Calculated properties

Ba3Au2Zn2As4 [P-3m1] by DFT-PBEsol (remark: without LO-TO splitting) -> highest optical phonon frequency at Γ 192 cm^-1
Cs2Hg2Br2I3Cl [Pm, No. 6] by PBEsol+D3(BJ) (remark: doubtful: it includes the strain energy of another functional's geometry) -> energy of mixing ΔE_mix (reference states: CsHgBrI2 and CsHgBrCl2, both in space group P21/m) 2.159 meV/atom
Ru4AlGe3 [Im-3m, No. 229] by DFT-r2SCAN -> V/N 13.4 Å3/atom
ScCu4Ga [Cmmm] by DFT-r2SCAN -> density 7.247 g/cm3, ⟨dNN⟩ 2.511 Å, a 4.882 Å, b-axis lattice constant 8.453 Å, unit cell dimension c 4.096 Å, mean bond length between the Sc site and its 18 nearest neighbours 3.063 Å
Li2ZnCdIn2Se6 [P1, No. 1] by r2SCAN+D3(BJ)-ATM -> V/N 25.6 Å3/atom
CsRbGeCl4 [I4mm], +2% uniaxial strain along [110], other dimensions held by DFT-PBEsol -> theoretical band-gap energy 1.42 eV
K2MgGeTe4 [I-42m] by DFT-HSE06 -> V/N 33.8 Å3/atom
Ca2MgVO4 [Cmmm, No. 65] by PBEsol+DMFT (remark: not the ground state) -> maximum PM-phase persistent d-shell moment 2.944 Bohr magnetons, maximum equal-time d-shell moment 3.007 Bohr magnetons
Ta2MoCu6Al3 [Cmmm] by rev-vdW-DF2 (remark: doubtful: it includes the strain energy of another functional's geometry) -> enthalpy of formation -0.09 eV per atom
Al4PSb3 [I-42m] by MACE-MPA-0 (machine-learned potential) -> lowest Γ-point phonon frequency excluding acoustic modes (imaginary reported as negative) 75.23 cm^-1
Nb3W2Mo2 [R-3m] by r2SCAN+SOC -> V/N 16.6 Å3/atom
CsAuO2 [C2/m] by HLE17 (remark: doubtful) -> conduction-band effective mass 2.31 mₑ
In4As2NP [Cm, No. 8], external pressure of 1 GPa by PET-MAD-S 1.6 (machine-learned potential) (remark: without LO-TO splitting) -> highest optical phonon frequency at Γ 460 cm^-1
Cu2GeS3 [Imm2, No. 44] by PET-OMat-S (machine-learned potential) -> lowest Γ-point phonon frequency excluding acoustic modes (imaginary reported as negative) 68.57 cm^-1
Ba2AgAs [Fm-3m] by BEEF-vdW -> enthalpy of formation -0.80 eV per atom
Ga3AlN4 [I-42m, No. 121], ε_biax = +1.2% in the (001) plane by DFT-r2SCAN -> a 4.525 Å, unit cell dimension c 8.820 Å, density 5.372 g/cm3, ⟨dNN⟩ 1.919 Å, shortest N–neighbor distance in the first coordination shell 1.894 Å, distance from N to its farthest first-shell neighbor 1.963 Å